Calculations on zinc-blende Si0.5Ge0.5 in F-43m with PBEsol+SOC (remark: doubtful: it includes the strain energy of another functional's geometry) yield an energy difference ΔE with respect to the Cm phase of -5.41 meV atom⁻¹.
With PET-OMat-S (machine-learned potential), we obtain for 3C-SiC an energy difference ΔE with respect to the Cm phase of -753.6 meV atom⁻¹.